compound  case  method  remark  result
amorphous SiO₂ surface model (OH coverage = 4.1 nm⁻²)  band of the N-C stretch of CH3 bonded to N (mixed with the skeletal bend at Hf bonded to three N and O; N-C stretch of CH2 bonded to C and N; the higher in wavenumber of 2 such; 2 modes per cell) at the reacting site before the step O-H* + O-Hf(NEtMe)3* → (O)2Hf(NEtMe)2* + HNEtMe (earlier: Hf(NEtMe)4 binds at O-H and loses NEtMe as HNEtMe), 1.5 nm² surface cell  PBEsol  one small patch, and a learned potential made the glass  average interatomic distance in the bonds that stretch 1.458 angstrom
otherwise H-covered Si(110)  band of the Si-H stretch of SiH bonded to three Si (2 modes per cell) at the reacting site before the step PH3(g) → PH2* + H* (at two bonded surface atoms (bare Si and bare Si)), 1.3 nm² cell  rev-vdW-DF2  -  average interatomic distance in the bonds that stretch 1.509 angstrom
β-Si3N4(0001) with 6.0 NH2 and 6.0 NH per nm²  band of the symmetric N-H stretch of weakly hydrogen-bonded NH2 bonded to Si (3 modes per cell) at the reacting site before the step N-H* + Hf(OMe)4 → N-Hf(OMe)3* + MeOH, 1.5 nm² cell  r2SCAN+rVV10  -  average interatomic distance in the bonds that stretch 1.011 angstrom; axial component of the bond's Cartesian interatomic force constant 41.8 eV/Å²; H···N hydrogen-bond length 2.24 angstrom
clean (1̄11) facet of m-HfO₂  band of the antisymmetric C-H stretch of CH3 bonded to Si (6 modes per cell) at the reacting site after the step SiMe3(NMe2) → SiMe3* + NMe2*, 1.3 nm² surface cell  r2SCAN+rVV10  the product may have lower forms  average interatomic distance in the bonds that stretch 1.094 angstrom; axial component of the bond's Cartesian interatomic force constant 30.0 eV/Å²